Calculated properties

BaSr5O6 [No. 12]
functional: optB88-vdW
calculated Eg: 3.00 eV

Cs2KVF6 [No. 225]
functional: DFT-PBEsol
magnetic moment: 0.20 μ_B/atom

Mn2AgSnS4 [No. 82]
functional: DFT (LDA)
N(E) within ~0.2 eV of EF: 0.590 states/eV per atom
largest on-site spin moment: 4.135 μ_B

Mg5Cu3 [No. 65]
functional: MACE-MPA-0 (machine-learned potential)
bulk elastic modulus: 54 GPa